With r²SCAN, we obtain for Ar trapped at a vacancy of Ti in titanium trialuminide (TiAl3) [I4/mmm] (nearest neighbors of Ar: 12 Al) (remark: not checked against measurements; the lowest interstitial has a host atom off its site, which may take a high barrier to reach; in the undisturbed crystal it would dissolve less, bind to vacancies much more strongly and perhaps move faster) a binding energy of interstitial Ar to the vacancy (positive if they attract, without zero-point energy) of 3.38 eV and a binding energy of interstitial Ar to the vacancy (positive if they attract, with zero-point energy) of 3.37 eV.
Calculations on Mo Σ7 (321)[-111] symmetric tilt GB (bcc) containing Y (areal solute density 1/0.93 nm⁻²) with r²SCAN (remark: this method missed its lab check) yield a segregation energy from a substitutional site in bulk Mo (negative if bound) (most stable site) of -1.86 eV.
With PBEsol (partly with r2SCAN force constants) + T-matrix, we obtain for a boron-for-gallium substitution in ZB gallium(III) arsenide (neutral charge state) (remark: not checked against measurements) a lowest resonant phonon-scattering frequency (sharp or broad, from the scattering phase shifts) of 3.5 THz.
With transition-state theory on r2SCAN+rVV10, we obtain for Al/Al(111), single adatom at an A-type step with alternating Al and Sb edge atoms (remark: this method missed its lab check on barriers; the adatom is metastable, as it's lower once it enters or rearranges the surface; the added element's arrangement is assumed; the prefactor is assumed, and may be tenfold off; only a scale, as the barrier is under 3 kT) a rate per path of descending the step by exchange (25 °C) of 1.6e+12 s⁻¹, a rate per path of descending the step by exchange (100 °C) of 1.8e+12 s⁻¹, a rate per path of descending the step by exchange (250 °C) of 2.2e+12 s⁻¹ and a rate per path of descending the step by exchange (400 °C) of 2.5e+12 s⁻¹.